First-principles data

wurtzite AlN co-doped with Li (12.5% of cation sites) and P (12.5% of cation sites), fully relaxed, single Al36Li6P6N48 SQS by r2SCAN+rVV10 -> CN_eff(N) 3.4, average bond length of N 1.828 angstrom
wurtzite GaN with Sr on 25% of the cation sites and Hf on 25% of the cation sites, stress-free, one quasi-random Ga24Sr12Hf12N48 cell by r2SCAN+rVV10 -> CN_eff(N) 3.1, average bond length of N 2.007 angstrom
wurtzite AlN co-doped with Zn (8.33% of cation sites) and Si (8.33% of cation sites), (0001) film, +2% biaxial strain, one Al40Zn4Si4N48 SQS by r2SCAN+rVV10 -> CN_eff(N) 3.8, average bond length of N 1.896 angstrom
sphalerite-type AlN with Zn and Ta occupying 4.17% and 2.08% of the cation sublattice, respectively, fully relaxed, single Al45Zn2TaN48 SQS by r2SCAN+rVV10 -> CN_eff(N) 4.0, average bond length of N 1.895 angstrom
NaCl-type AlN with 4.17% Zn and 4.17% Ti substitution on the cation sublattice, fully relaxed, single Al44Zn2Ti2N48 SQS by r2SCAN+rVV10 -> CN_eff(N) 5.9, average bond length of N 2.027 angstrom
layered hexagonal (held flat) Al0.83Sc0.17N with Y on 16.7% of the cation sites, stress-free, one quasi-random Al32Sc8Y8N48 cell by r2SCAN+rVV10 -> CN_eff(N) 4.2, average bond length of N 2.020 angstrom
layered hexagonal AlN alloyed with Mg and Ta (16.7% and 8.33% of the cation sublattice, respectively), flat layers imposed, in-plane lattice fixed to that of wurtzite (0001) at -3% biaxial strain, one Al36Mg8Ta4N48 special quasirandom structure by r2SCAN+rVV10 -> CN_eff(N) 3.3, average bond length of N 1.801 angstrom
wurtzite Al0.75Sc0.25N doped with 12.5% In on the cation sites, fully relaxed, single Al30Sc12In6N48 SQS by r2SCAN+rVV10 -> CN_eff(N) 3.7, average bond length of N 1.954 angstrom
layered hexagonal Al0.67Sc0.33N alloyed with Ga (16.7% of the cation sublattice), flat layers imposed, in-plane lattice fixed to that of wurtzite (0001) at -1% biaxial strain, one Al24Sc16Ga8N48 special quasirandom structure by r2SCAN+rVV10 -> CN_eff(N) 3.3, average bond length of N 1.880 angstrom
wurtzite Al0.75Sc0.25N doped with 2.08% B on the cation sites, fully relaxed, single Al35Sc12BN48 SQS by r2SCAN+rVV10 -> CN_eff(N) 3.8, average bond length of N 1.917 angstrom
wurtzite Al0.75Sc0.25N doped with 8.33% La on the cation sites, (0001) film, 0% biaxial strain, one Al32Sc12La4N48 SQS by r2SCAN+rVV10 -> CN_eff(N) 3.6, average bond length of N 1.951 angstrom
wurtzite Al0.75Sc0.25N doped with 33.3% Ga on the cation sites, fully relaxed, single Al20Ga16Sc12N48 SQS by r2SCAN+rVV10 -> CN_eff(N) 3.8, average bond length of N 1.949 angstrom
layered hexagonal Al0.75Sc0.25N alloyed with Y (8.33% of the cation sublattice), flat layers imposed, in-plane lattice fixed to that of wurtzite (0001) at -1% biaxial strain, one Al32Sc12Y4N48 special quasirandom structure by r2SCAN+rVV10 -> CN_eff(N) 3.3, average bond length of N 1.880 angstrom
wurtzite GaN with Sr on 25% of the cation sites and Sn on 25% of the cation sites, stress-free, one quasi-random Ga24Sr12Sn12N48 cell by r2SCAN+rVV10 -> CN_eff(N) 3.1, average bond length of N 2.016 angstrom
wurtzite GaN with Mg on 33.3% of the cation sites and Ta on 16.7% of the cation sites, stress-free, one quasi-random Ga24Mg16Ta8N48 cell by r2SCAN+rVV10 -> CN_eff(N) 3.8, average bond length of N 1.982 angstrom
Ti,C-codoped wurtzite Al0.67Sc0.33N with 8.33% of the cation sites occupied by Ti and 8.33% of the anion sites by C, fully relaxed, single Al28Sc16Ti4C4N44 SQS by r2SCAN+rVV10 -> CN_eff(N) 3.8, average bond length of N 1.954 angstrom, CN_eff(C) 3.9, average bond length of C 2.023 angstrom